First-principles data

compound & system & method & remark & activation energy from the adsorbed state [eV] & saddle-point energy relative to the reactant asymptote [eV] & reverse activation energy relative to the adsorbed products [eV] & overall barrier height including desorption, max(E_j − E_i) over all states i and later states j [eV] \\
\hline
α-cristobalite SiO2(101) with 4.9 single silanols per nm² & reaction Y-O-H* + SiMe3(NMe2) → Y-O-SiMe3* + HNMe2 (next cycle's ligand exchange; following O-H* + YCp3 → O-Y(C5H5)2* + CpH and then O-Y(C5H5)2* + H2O → O-Y(C5H5)(OH)* + CpH and then O-Y(C5H5)(OH)* + H2O → O-Y(OH)2* + CpH; the grafted Y is bonded to three O and one OH of the surface), 1.63 nm² cell & HSE06-D3(BJ)//r²SCAN+rVV10 & r2SCAN+rVV10 missed its lab check on barriers; a barrierless path may exist; a surface group had already gained or lost an atom, unlike in the equation; the reference surface relaxed to a lower form; the starting fragment isn't quite the equation's & 1.41 & 0.57 & 1.89 & 1.41 \\